Simulation summary

According to PBE+D4, a two-dimensional structure of Bi2Te2Se in R-3m (1-layer-thick film) has an E_vac − E_CBM of 4.3 eV.